First-principles data

According to r2SCAN+SOC, electrons in Cu2BeSnS4 (I-42m) (remark: The undoped crystal's own electrons and holes change the coefficient by 10 μV/K or more up to 10¹⁸ per cm³ at 600 K and up to 10¹⁹ at 900 K, and the second set's often at heavier doping and lower temperature too. Those values hang on the gap, and on giving electrons and holes the same relaxation time. r2SCAN usually makes a gap too narrow. HSE06 gives these bands a gap of 1.16 eV) has a highest power factor normalised by the relaxation time at 300 K with a Seebeck coefficient of magnitude no less than 100 microvolts per K of 6.3 ×10¹⁰ W/(m K² s). At the r2SCAN+SOC level, conduction electrons in CaAg2O4 (I41/a, No. 88) (remark: The undoped crystal's own electrons and holes change the coefficient by 10 μV/K or more up to 10¹⁸ per cm³ at 900 K, and the second set's often at heavier doping and lower temperature too. Those values hang on the gap, and on giving electrons and holes the same relaxation time. r2SCAN usually makes a gap too narrow. HSE06 gives these bands a gap of 2.48 eV) shows a maximum S²σ/τ at 300 K of 6.4 ×10¹⁰ W/(m K² s), a maximum S²σ/τ at 600 K of 15 ×10¹⁰ W/(m K² s) and a maximum S²σ/τ at 900 K of 21 ×10¹⁰ W/(m K² s).